First-principles data

ordered Ta0.375Nb0.625 (space group Im-3m) was studied in r2SCAN, where its density of states within about 0.4 eV of the Fermi level equals 1.355 states/eV per atom.
The (10-10) surface of Mg6La2Ge3 (space group P-62m) (14.2 Å film) was studied in r²SCAN+SOC, where its work function equals 3.7 eV.
Within r2SCAN, the (11-20) facet of SrYAu2Zn2 (space group P-3m1) (film thickness 6.8 Å) is found to have a work function of 3.4 eV.
RhNi2Al4 (space group C2/m) was studied in r2SCAN, where its volume equals 13 Å³ per atom.
A substitutional N impurity at the O site in CsCOF3 (space group P2_1/c) (1-in-4 replacement) was studied in HSE06, where its calculated widest gap near the Fermi level equals 2.866 eV, its calculated gap between filled and empty levels equals 2.866 eV, its net spin moment of the cell equals 1 μB and its largest spin moment on one atom equals 0.438 μB.
Within r2SCAN, MoIr2Co (space group Ama2) is found to have a lattice constant a of 4.300 Å, a lattice constant b of 9.349 Å, a lattice constant c of 5.363 Å, a density of 16.61 g/cm³, a mean distance to the nearest neighbour of 2.608 Å and a mean distance from Mo to its 12 nearest neighbours of 2.676 Å.
Within RS-DDH, a substitutional Cs impurity at the Tl site in TlSnBr3 (space group R3c) (1-in-6 replacement) is found to have a calculated widest gap near the Fermi level of 2.084 eV and a calculated gap between filled and empty levels of 2.084 eV.
ordered CaCu4Sb0.5As1.5 (space group Amm2) was studied in r2SCAN, where its formation energy equals -0.4 eV per atom.
Within HSE06, a substitutional Pt impurity at the Hf site (12-fold site) in Hf5Te4 (space group I4/m) (dopant: Pt, 10%) is found to have a density of states within about 0.4 eV of the Fermi level of 0.440 states/eV per atom.
Within r²SCAN+rVV10, a substitutional Sb impurity at the Al site in beta-NiAl (1-in-16 replacement) is found to have a density of states within about 0.4 eV of the Fermi level of 0.398 states/eV per atom.
Within HSE06, ordered NaInAs0.25P0.75 (space group P1) is found to have a volume of 26 Å³ per atom.
TiNb3C2N2 (space group R3m) was studied in HSE06, where its density of states within about 0.4 eV of the Fermi level equals 0.242 states/eV per atom.